bare TiSi2 (001) substrate (C54 phase), C atom (bonded to 2 H and 2 C) of intact adsorbed EtCOOH, coverage 0.64 per nm² | r2SCAN on r2SCAN+rVV10 geometries (remark: the thin slab distorts; the surface is metastable, as it has a lower form; a bond of the surface opens) | ground-state Bader charge of C 0.07 e | q_Bader(C) with the core hole (hole charge included) -1.05 e | Bader electrons gained by the adsorbate upon core-hole creation (overestimates the charge transfer) 0.37